CaZrCo4Si4 (space group C2/m), -2.25% axial strain in the [010] direction by PET-OMat-S (machine-learned potential) => volume 14.1 Å³ per atom